interstitial H near the interface of HfO2/SiO2 on Si(001), lower Si(001)/a-SiO2 interface 4, 0.5 Å into the SiO2, coordinated to 1 O at q = +1, to 1 Si at q = -1 by HISS (remark: one site in one model; shallow levels aren't counted; its depth differs with its charge) → equilibrium trap charge state with E_F at E_v of Si 1 e, stable charge state at the Si CBM -1 e
an O vacancy with added F near the interface of SiO2 on Si(001) (model 3), 0.4 Å into the amorphous SiO2 from interface 1 by HISS (remark: one site in one model; shallow levels aren't counted; the passivant doesn't stay bonded at the defect; its rebonding leaves an atom further out short of a bond; its depth differs with its charge) → equilibrium trap charge state with E_F at E_v of Si 1 e, stable charge state at the Si CBM 0.00 e
interstitial H near the interface of Hf0.5Zr0.5O2/SiO2 on Si(001), 0.7 Å into the amorphous SiO2 from interface 2, the first interface of SiO2 with Hf0.5Zr0.5O2, bonded to 1 O at charge +1, bonded to 1 Hf + 1 Zr at charge -1 by r2SCAN (remark: one site in one model; shallow levels aren't counted; its depth differs with its charge) → equilibrium trap charge state with E_F at E_v of Si 1 e, stable charge state at the Si CBM -1 e
interstitial Cl near the Si4O5N2/Si(001) interface, 0.1 Å from interface 2 into the Si, q = +1: bonded to 1 Si, q = -1: bonded to 1 Si by HSE06 (remark: one site in one model; shallow levels aren't counted; includes a wider rearrangement of the stack; the defect moves or rebonds away from this site) → equilibrium trap charge state with E_F at E_v of Si 1 e, stable charge state at the Si CBM -1 e